DFT results

wurtzite ZnO with Sn on 4.17% of the cation sites and compensating vacancies on 4.17% of the cation sites (stress-free, one quasi-random Zn44Sn2O48 cell) was studied in r2SCAN+rVV10, where its mean dimensionless internal parameter, u equals 0.3930. wz-Zn<sub>0.67</sub>Mg<sub>0.33</sub>O alloyed with S at an anion fraction of 2.08% (zero pressure, one Zn<sub>32</sub>Mg<sub>16</sub>O<sub>47</sub>S SQS) was studied in r2SCAN+rVV10, where its mean dimensionless internal parameter, u equals 0.3833.